First-principles data

According to DFT (PBEsol), WAl5 (space group R32, No. 155) has an E_f of -0.15 eV atom⁻¹.

At the r2SCAN meta-GGA level, ordered PtSe0.75S0.25 (space group I-42m, No. 121) shows an E_f of -0.40 eV atom⁻¹.

At the DFT-LDA level, hexagonal Sc3In (space group P63/mmc, No. 194) (remark: doubtful: it includes the strain energy of another functional's geometry) shows an E_f of -0.32 eV atom⁻¹.

At the rev-vdW-DF2 level, ordered La3Zn2Al0.5In0.5 (space group I4/mmm, No. 139) (remark: doubtful: it includes the strain energy of another functional's geometry) shows an E_f of -0.37 eV atom⁻¹.

At the PET-OMAD-S (machine-learned potential) level, Mo3W5 (space group I-4m2) shows an E_f of 0.00 eV atom⁻¹.

According to DFT (PBEsol), Sc4SiO8 (space group C2/m, No. 12) has an E_f of -3.31 eV atom⁻¹.

According to SevenNet-l3i5 (machine-learned potential), MgAg2SnTe4 (space group P-42m, No. 111) has an E_f of -0.34 eV atom⁻¹.

At the PET-OMat-S (machine-learned potential) level, MnCr2Te4 (space group P-1, No. 2) shows an E_f of -0.22 eV atom⁻¹.

At the r²SCAN+D3(BJ) level, TiAsPO6F2 (space group P3m1, No. 156) shows an E_f of -2.42 eV atom⁻¹.

According to HSE06 hybrid DFT, PtSe (space group R3m, No. 160) has an E_f of -0.22 eV atom⁻¹.

At the r2SCAN meta-GGA level, In5AlAs3P3 (space group P3m1, No. 156) shows an E_f of -0.41 eV atom⁻¹.

At the DFT-LDA level, AgGaSSe (space group I212121, No. 24) shows an E_f of -0.48 eV atom⁻¹.